First-principles data

Within PET-OMat-S (machine-learned potential), Br6 Cs2 Dy1 Li1 (P4/mmm, #123) is found to have a bulk modulus of 15 GPa.

Hf1 Si2 Ta2 Ti1 (Pmc2_1, #26) was studied in MACE-MPA-0 (machine-learned potential), where its bulk modulus equals 180 GPa.

Al2 As7 In6 Sb1 (P3m1, #156) was studied in PET-OMat-S (machine-learned potential), where its bulk modulus equals 49 GPa.

Rb3K2CuP2 (R-3m) was studied in HISS, where its bulk modulus equals 20 GPa.

Within N12, Mg6 S1 Te5 (C2/m, #12) is found to have a bulk modulus of 51 GPa.

Ta3Au2 (I4/mmm) was studied in DFT-r2SCAN, where its bulk modulus equals 211 GPa.

Fe3 Ni5 Pt2 (P2/m, #10) was studied in EAM (force field), where its bulk modulus equals 163 GPa.

Within DFT-PBEsol, Ag4 Au1 Sn1 (Amm2, #38) is found to have a bulk modulus of 110 GPa.

Within DFT-HSE06, Au1 In1 Sn1 (P4_2/mmc, #131) is found to have a bulk modulus of 69 GPa.

Within DFT-PBEsol, Au2 Cu1 Sn4 (C2/m, #12) is found to have a bulk modulus of 78 GPa.

Within PET-OMat-S (machine-learned potential), Cu1 Ni3 Ti12 (I4/mmm, #139) is found to have a bulk modulus of 122 GPa.

CdPbP2 (I-42d) was studied in DFT-PBEsol, where its bulk modulus equals 58 GPa.

Within PET-OMat-S (machine-learned potential), Co4 Ni2 Pd1 Pt5 (Imm2, #44) is found to have a bulk modulus of 171 GPa.

Fe3 Ir1 (R-3m, #166) was studied in SevenNet-l3i5 (machine-learned potential), where its bulk modulus equals 236 GPa.

Within PET-OMat-S (machine-learned potential), Ag1 Au1 Cu2 Sn2 (Cmcm, #63) is found to have a bulk modulus of 82 GPa.

SrCa4MgO6 (C2/m) was studied in rigid-ion Morse (force field), where its bulk modulus equals 113 GPa.